DFT results

RuMo (P$\bar{3}$m1) was studied in WC, where its electronic density of states near the Fermi level (within about 0.2 eV) equals 0.884 states/eV per atom and its mean Fermi speed equals 4.442 10⁵ m/s. Within GGA-PBEsol, ZnTe (F$\bar{4}$3m) is found to have a cell parameter a of 6.065 Å, a mass density of 5.747 g cm⁻³, an average nearest-neighbour interatomic distance of 2.626 Å, a shortest Te nearest-neighbour distance of 2.626 Å and a largest Te–ligand distance in the first coordination shell of 2.626 Å. When ZnTe (F-43m) is measured, a = 6.104 Å (sphalerite) and the density is 5.636 g/cm³ (300 K).